Calculated properties

According to r2SCAN+rVV10, CsHI<sub>3</sub> (space group P-1, no. 2) has a field gradient Vzz (Cs) of -2.70 ×10²¹ V/m², a field gradient's asymmetry (Cs) of 0.50, a quadrupole coupling size (Cs) of 0.224 MHz, a highest NQR line (Cs) of 0.047 MHz, a field gradient Vzz (H) of 0.67 ×10²¹ V/m² and a field gradient's asymmetry (H) of 0.06.

According to r2SCAN+U, AgCeCs<sub>2</sub>I<sub>6</sub> (space group Fm-3m, no. 225) has a mean Bader charge (Cs) of 0.88 e, a mean Bader charge (Ag) of 0.45 e, a mean Bader charge (Ce) of 1.83 e and a mean Bader charge (I) of -0.67 e.